Calculated properties

compound  symmetry  case  functional  DOS within ~0.2 eV of EF [states/eV per atom]
TaWS4  Pmma  sheet, 1 layer  r²SCAN+SOC  0.376